According to PBEsol, orthorhombic Nb2Fe3Pt3 (space group Pmmm, orthorhombic) has a density of states within about 0.4 eV of the Fermi level of 0.736 states/eV per atom, a spin polarisation near the Fermi level of -45.12 % and a largest spin moment on one atom of 2.274 μB.
At the MS-B86bl level, rock-salt indium monoselenide (space group Fm-3m, cubic) shows a volume of 25.4 Å³ per atom.